Calculated properties

Compound & Case & Functional & Remark & Hirshfeld spin population of Sr, N↑ − N↓ [μ_B] & Total spin moment M$_{tot}$ [μ_B] \\
\hline
single Sr atom on freestanding pristine monolayer TiS$_2$ in the 1T phase & at its adsorption site & r²SCAN+rVV10 & the spin state depends on the k-mesh & 0.00 & 0.96 \\